Computed values

face-centered cubic Ag (110)/trigonal CaZn<sub>2</sub>As<sub>2</sub> (0001) contact by r2SCAN+rVV10 with HSE06 band edges (remark: this method failed a lab check: a barrier's change between two metals on one substrate) => n-type Schottky barrier height 0.766 eV, p-type Schottky barrier height 0.448 eV
single-layer SnO supported on TaC (100) by r2SCAN+rVV10 with HSE06 band edges (remark: this method failed a lab check: a barrier's change between two contacts, against spectra) => n-type Schottky barrier height 1.28 eV, p-type Schottky barrier height 2.70 eV
L12 VRh<sub>3</sub> (100)/B1 CdO (100) contact by r2SCAN+rVV10 with HSE06 band edges (remark: this method failed a lab check: a barrier's change between two metals on one substrate) => n-type Schottky barrier height -1.42 eV, p-type Schottky barrier height 2.29 eV
I4/mcm Ta2Si(101) on P4/mbm KAlF4(001) by r2SCAN+rVV10 with HSE06 band edges (remark: this method failed a lab check: a barrier's change between two metals on one substrate) => n-type Schottky barrier height 1.56 eV, p-type Schottky barrier height 8.14 eV
V (110) on top of TiO<sub>2</sub> (101) (rutile type) by r2SCAN+rVV10 with HSE06 band edges => n-type Schottky barrier height 0.439 eV
Fm-3m InTe(111) on P63/mmc SrAgP(0001) by r2SCAN+rVV10 with HSE06 band edges (remark: this method failed a lab check: a barrier's change between two metals on one substrate) => n-type Schottky barrier height 1.05 eV, p-type Schottky barrier height -0.112 eV
cubic Laves phase HfMo<sub>2</sub> (110)/hexagonal NaO (10-10) contact by r2SCAN+rVV10 with HSE06 band edges (remark: this method failed a lab check: a barrier's change between two metals on one substrate) => n-type Schottky barrier height 2.05 eV, p-type Schottky barrier height 1.93 eV
cubic BaMoO<sub>3</sub> (100)/cubic KMgF<sub>3</sub> (100) contact, lattice match 2 by r2SCAN+rVV10 with HSE06 band edges (remark: this method failed a lab check: a barrier's change between two metals on one substrate) => n-type Schottky barrier height 3.24 eV, p-type Schottky barrier height 6.56 eV
Cu (001) on top of zircon-structured YVO<sub>4</sub> (100) by r2SCAN+rVV10 with HSE06 band edges => n-type Schottky barrier height 0.336 eV
Sn (100) on top of B-type pentoxide-structured Ta<sub>2</sub>O<sub>5</sub> (100) by r2SCAN+rVV10 with HSE06 band edges => n-type Schottky barrier height 0.543 eV
cubic PtSn<sub>2</sub> (110)/C-type Gd<sub>2</sub>O<sub>3</sub> (110) contact by r2SCAN+rVV10 with HSE06 band edges (remark: this method failed a lab check: a barrier's change between two metals on one substrate; 4f levels left out) => n-type Schottky barrier height 2.37 eV, p-type Schottky barrier height 3.03 eV
ZrSi/ZnTe (001) Schottky junction by r2SCAN with HSE06 band edges (remark: this method failed a lab check: a barrier's change between two contacts on one III–V crystal; this method failed a lab check: a barrier's change between two nitrides or other such compounds on Si or Ge) => n-type Schottky barrier height 1.34 eV, p-type Schottky barrier height 0.621 eV
Ag(111) on BaO-ended BaTiO3(001) (cubic perovskite structure) by r2SCAN+rVV10 with HSE06 band edges => n-type Schottky barrier height 1.95 eV
cubic AuZn (110)/orthorhombic YBO<sub>3</sub> (100) contact by r2SCAN+rVV10 with HSE06 band edges (remark: this method failed a lab check: a barrier's change between two metals on one substrate) => n-type Schottky barrier height 3.27 eV, p-type Schottky barrier height 3.84 eV
tetragonal TiGa<sub>3</sub> (112)/NaCl-type NdN (100) contact by r2SCAN+rVV10 with HSE06 band edges (remark: this method failed a lab check: a barrier's change between two metals on one substrate; 4f levels left out) => n-type Schottky barrier height -0.485 eV, p-type Schottky barrier height 0.980 eV
NaCl-type HoS (100)/tetragonal AlGaAs<sub>2</sub> (100) [zincblende (110)] contact by r2SCAN+rVV10 with HSE06 band edges (remark: this method failed a lab check: a barrier's change between two metals on one substrate; 4f levels left out) => n-type Schottky barrier height 1.29 eV, p-type Schottky barrier height 0.459 eV
P63/mmc MnAs(10-11) on P63/mmc GaSe(0001) by r2SCAN+rVV10 with HSE06 band edges (remark: this method failed a lab check: a barrier's change between two metals on one substrate) => n-type Schottky barrier height 1.26 eV, p-type Schottky barrier height 0.531 eV
Pm-3n W(100) on P4/nmm BiOF(001) by r2SCAN+rVV10 with HSE06 band edges (remark: this method failed a lab check: a barrier's change between two metals on one substrate) => n-type Schottky barrier height 0.480 eV, p-type Schottky barrier height 3.72 eV
cubic ScS (100)/trigonal CaZn<sub>2</sub>As<sub>2</sub> (0001) contact by r2SCAN+rVV10 with HSE06 band edges (remark: this method failed a lab check: a barrier's change between two metals on one substrate) => n-type Schottky barrier height 0.252 eV, p-type Schottky barrier height 0.961 eV
Fm-3m Au(110) on P21212 As2SO6(001) by r2SCAN+rVV10 with HSE06 band edges (remark: this method failed a lab check: a barrier's change between two metals on one substrate) => n-type Schottky barrier height 2.32 eV, p-type Schottky barrier height 3.40 eV
P-3m1 PtSe2(0001) on Pnma LaBO3(100) by r2SCAN+rVV10 with HSE06 band edges (remark: this method failed a lab check: a barrier's change between two metals on one substrate) => n-type Schottky barrier height 4.39 eV, p-type Schottky barrier height 2.34 eV
P42/mnm IrO2(110) on P42/mnm SnO2(100) by r2SCAN+rVV10 with HSE06 band edges (remark: this method failed a lab check: a barrier's change between two metals on one substrate) => n-type Schottky barrier height 0.359 eV, p-type Schottky barrier height 2.49 eV
Fd-3m ZrW2(110) on P-4m2 CdZnTe2(100) [zincblende (110)] by r2SCAN+rVV10 with HSE06 band edges (remark: this method failed a lab check: a barrier's change between two metals on one substrate) => n-type Schottky barrier height 0.803 eV, p-type Schottky barrier height 0.726 eV
Pb (001) on top of orthorhombic perovskite-structured LaScO<sub>3</sub> (001) by r2SCAN+rVV10 with HSE06 band edges => n-type Schottky barrier height 2.55 eV